Calculated properties

- Ac4SiGeI4 in P2/m, No. 10: rev-vdW-DF2 formation energy per atom -1.40 eV per atom
- tetragonal Pt3Al in P4/mbm, No. 127, point defect Ta_Pt (site 3 of 3), 1 out of 24: HSE06 density of states N(E) averaged over approximately E_F ± 0.4 eV 0.322 states/eV per atom
- PuOI in P4/nmm, No. 129: HSE06 (remark: doubtful) calculated E_gap 1.61 eV
- ilmenite-type ZnSnO3, point defect Cu_Sn, 1 out of 8: r²SCAN0 calculated HOMO-LUMO gap 0.000 eV, net spin magnetisation per cell 1 μB, maximum spin magnetic moment on a single atom 0.981 μB
- CaY2Au2CuIn3 in Amm2: HSE06 calculated E_gap 0.00 eV
- Cu3Si2 in R-3m, No. 166, point defect Si_Cu^0 (next to 6 Cu and 6 Si), 35-atom cell, Si-rich growth conditions: PET-MAD-S 1.6 (machine-learned potential) E_f 1.63 eV
- Hf2ZrNbN4 in I-4m2, No. 119: PBEsol formation energy per atom -1.72 eV per atom
- Bi2Sb2STe5 in P2/m, No. 10: HSE06+D3 calculated E_gap 0.47 eV
- TaW2MoN4 (11-20) in P-6m2, No. 187, 7.1-Å-thick slab: PBEsol specific surface energy 2.84 J m-2
- La2SeSTe4 in Amm2, sheet, 2 layers: r²SCAN+D3(BJ) (remark: doubtful) cleaving energy 0.60 J m-2
- HfWS4 in P21: PET-MAD-S 1.6 (machine-learned potential) (remark: without LO-TO splitting) highest-frequency Γ mode without LO–TO splitting 422 cm⁻¹
- Y2Ir3AuSi4 in C222, No. 21, point defect Va_Au^0, 40-atom host supercell: HSE06 density of states N(E) averaged over approximately E_F ± 0.4 eV 0.400 states/eV per atom